crystal & space group & system & theory & bond length r(C–Si) in the defect centre [Å] \\
\hline
α-Al2O3 & R-3c & C on O's site next to Si on Al's site, charge -1, C1 symmetry & RPBE at r2SCAN's lattice & 1.724 \\